compound; case; functional; remark; 0 K thermochemical threshold energy [eV]
dissociation of gas-phase NI2 on electron capture into neutral I and a loose fragment complex of overall formula NI⁻; -; ωB97M-V//ωB97X-D3(BJ); not checked against measurements; -0.32
gas-phase dissociative ionization e⁻ + TaF4(NHtBu) → TaF4 + NHtBu⁺ (rearranged) + 2 e⁻; -; PBE0-D3(BJ)//ωB97X-D3(BJ); not checked against measurements; 8.88
the gas-phase ion-pair formation e⁻ + HfCl2(OMe) → HfCl2⁻ + OCH3⁺ (rearranged) + e⁻; -; ωB97M-V//ωB97X-D3(BJ); not checked against measurements; 11.00
gas-phase dissociative ionization e⁻ + IrCp(CO)(SMe2) → IrCp(SMe2) + CO⁺ + 2 e⁻; -; ωB97M-V//ωB97X-D3(BJ); "not checked against measurements; a ground state's spin is unsure"; 17.07
gas-phase dissociative ionization e⁻ + Mo(cod)(CO) → Mo(cod) + CO⁺ + 2 e⁻; cod: 1,5-cyclooctadiene; ωB97M-V//ωB97X-D3(BJ); not checked against measurements; 15.61
dissociative ionization of gaseous TiF4(AsH3) to TiF4⁺ + AsH3 + 2e⁻ by electron impact; -; r2SCAN-D4//ωB97X-D3(BJ); not checked against measurements; 14.45
the gas-phase dissociative ionization e⁻ + PGMEA → CH3OCH2C(CH3)OC(O)CH3 + H⁺ + 2 e⁻; parent molecule: 1-methoxy-2-propyl acetate; r2SCAN-D4//ωB97X-D3(BJ); -; 17.50
gas-phase ion-pair dissociation e⁻ + InCl2(NH3) → InCl(NH3)⁺ + Cl⁻ + e⁻; -; CCSD(T)//ωB97X-D3(BJ); not checked against measurements; 6.92